| Crystal | Space group | Functional | Remark | Highest zone-center phonon [cm⁻¹] |
|---|---|---|---|---|
| Mg10FeO11 | P-1 | r2SCAN+U | without LO-TO splitting | 610 |
| triclinic Rb2In2B2P4O16(OH)2 | P-1 | DFT (r2SCAN) | without LO-TO splitting | 3668 |
| rhombohedral Sb4Te3 | R-3m | r2SCAN+rVV10 | without LO-TO splitting | 177 |
| monoclinic Ag4ScF7 | C2/m | DFT (r2SCAN) | has imaginary modes; without LO-TO splitting | 532 |